Simulation summary

Q: What does ΔSCF r2SCAN with Berry-phase dipoles give for OV⁰ in strained 3C-SiC (3 side C atoms, ε = (+2, +2, −2)%)?
A: The z-axis Stark dipole moment is -0.417 D.